Within DFT-r2SCAN, KTiCd5 in P3m1 is found to have a heat of formation of -0.05 eV/atom.
GeTc$_2$O$_6$ in P$\bar{3}$1m was studied in DFT-HSE06, where its heat of formation equals -1.53 eV/atom.
Within DFT-PBEsol, Fe$_3$PdSb$_4$ in P6$_3$/mmc is found to have a heat of formation of -0.13 eV/atom.
Within DFT-r2SCAN, SrMoC in P-3m1 is found to have a heat of formation of 0.39 eV/atom.
Ga$_7$B$_3$ in C2/m was studied in DFT-r2SCAN, where its heat of formation equals 0.08 eV/atom.
Within DFT-r2SCAN, VCu$_2$Zn in P4/nmm is found to have a heat of formation of -0.05 eV/atom.
Within HSEsol, BaPdO$_2$ in Pnma is found to have a heat of formation of -1.80 eV/atom.
Within DFT-r2SCAN, cubic CsSnBr$_3$ is found to have a heat of formation of -1.36 eV/atom.
Within DFT-r2SCAN, Tl3GaSb4 in P-43m is found to have a heat of formation of 0.02 eV/atom.
SrAg$_3$GaSe$_4$ in Pca2$_1$ was studied in r2SCAN+rVV10, where its heat of formation equals -0.77 eV/atom.
Re$_6$RhB in P$\bar{6}$m2 was studied in DFT-r2SCAN, where its heat of formation equals -0.10 eV/atom.
Within DFT-PBEsol, VPd$_5$Te$_2$ in I4/mmm is found to have a heat of formation of -0.32 eV/atom.
Within DFT-r2SCAN, Zn3GeO5 in P21/c is found to have a heat of formation of -1.66 eV/atom.
Within r2SCAN+U, Al$_2$VO$_4$ in Imma is found to have a heat of formation of -2.99 eV/atom.
Within DFT-r2SCAN, Sr$_4$ON$_2$ in P6$_3$/mmc is found to have a heat of formation of -1.20 eV/atom.
Within r2SCANh, Cr$_3$O$_5$ in C2/c is found to have a heat of formation of -2.35 eV/atom.
Within DFT-r2SCAN, Be$_3$In$_2$O$_4$ in C222$_1$ is found to have a heat of formation of -2.12 eV/atom.
Within r2SCAN+rVV10, FeP3N6 in Ibam is found to have a heat of formation of -0.45 eV/atom.
Within DFT-r2SCAN, SrZnGa2S5 in Cm is found to have a heat of formation of -1.23 eV/atom.
Ba$_3$LaCuAs$_4$ in Cm was studied in DFT-r2SCAN, where its heat of formation equals -1.06 eV/atom.
AgSnBr$_3$ in Cm was studied in r2SCAN+rVV10, where its heat of formation equals -0.63 eV/atom.
Within r2SCAN+U, Li$_6$Mn$_9$Rh$_7$O$_{32}$ in R$\bar{3}$m is found to have a heat of formation of -1.69 eV/atom.
Within DFT-r2SCAN, La$_4$CuMn$_3$P$_3$O$_4$Te in Pmm2 is found to have a heat of formation of -2.19 eV/atom.
Ge$_3$MoSe$_6$ in P$\bar{1}$ was studied in r2SCAN+rVV10, where its heat of formation equals -0.34 eV/atom.